Computed values

Compound & Symmetry & Case & Theory & Result \\
\hline
AuCu$_{2}$In & I$\bar{4}$m2, No. 119 & - & LAK & DOS near E$_{F}$ (about ±0.2 eV) 0.292 states/eV per atom; mean Fermi velocity ⟨v$_{F}$⟩ 10.96 10⁵ m/s \\
YHfNi$_{4}$Ga$_{2}$ & P$\bar{6}$m2, No. 187 & - & HSE06 & DOS near E$_{F}$ (about ±0.2 eV) 0.531 states/eV per atom \\
In$_{2}$Te & Cmcm, No. 63 & +2% equibiaxial strain in (100), other strain components zero & vdW-DF-cx & DOS near E$_{F}$ (about ±0.2 eV) 0.414 states/eV per atom; strain energy per atom 4.980 meV per atom; average in-plane stress (σ$_{xx}$ + σ$_{yy}$)/2 (tensile > 0) 1.189 GPa \\
Mg$_{4}$IrCuIn$_{2}$ & P$\bar{6}$m2, No. 187 & - & HSE06 & DOS near E$_{F}$ (about ±0.2 eV) 0.298 states/eV per atom \\
NiSn2 & Fm-3m & - & OFR2 & DOS near E$_{F}$ (about ±0.2 eV) 0.389 states/eV per atom; mean Fermi velocity ⟨v$_{F}$⟩ 8.332 10⁵ m/s \\
HfZrCSe & P-6m2 & on the lattice of HfZrCS & rSCAN & DOS near E$_{F}$ (about ±0.2 eV) 0.163 states/eV per atom \\
Hf$_{5}$Ru$_{3}$ & P4/mmm, No. 123 & - & LDA & DOS near E$_{F}$ (about ±0.2 eV) 0.651 states/eV per atom \\
Pd2In & Fd-3m & on the lattice of Ni2In & optB88-vdW & DOS near E$_{F}$ (about ±0.2 eV) 0.588 states/eV per atom \\
TiSTe & P$\bar{3}$m1, No. 164 & -4.5% (0001) biaxial strain & HSEsol & DOS near E$_{F}$ (about ±0.2 eV) 0.374 states/eV per atom \\
PtV$_{2}$Si$_{2}$ & P4/mbm, No. 127 & in the unit cell of PtNi$_{2}$Si$_{2}$ & PBEsol & DOS near E$_{F}$ (about ±0.2 eV) 0.844 states/eV per atom \\
V$_{2}$Ir$_{3}$Sn & P4/mmm, No. 123 & - & r2SCAN & DOS near E$_{F}$ (about ±0.2 eV) 0.845 states/eV per atom \\
ordered PbGe$_{0.5}$Sn$_{0.5}$ & R$\bar{3}$m, No. 166 & - & vdW-DF-C09 & DOS near E$_{F}$ (about ±0.2 eV) 0.211 states/eV per atom \\
Pb3GeSn2 & P3m1 & - & PBEsol & DOS near E$_{F}$ (about ±0.2 eV) 0.205 states/eV per atom \\
Ta$_{3}$Ru & Pm$\bar{3}$n, No. 223 & in the unit cell of Mo$_{3}$Ru & WC & DOS near E$_{F}$ (about ±0.2 eV) 0.598 states/eV per atom \\
Re3S2SeTe3 & Cm & at 6 GPa & r2SCAN+rVV10 & DOS near E$_{F}$ (about ±0.2 eV) 0.421 states/eV per atom \\
Zr$_{3}$SeTe$_{5}$ & P3m1, No. 156 & +1.6% (0001) biaxial strain & r2SCAN+D3(BJ) & DOS near E$_{F}$ (about ±0.2 eV) 0.169 states/eV per atom; strain energy per atom 4.848 meV per atom; average in-plane stress (σ$_{xx}$ + σ$_{yy}$)/2 (tensile > 0) 1.516 GPa \\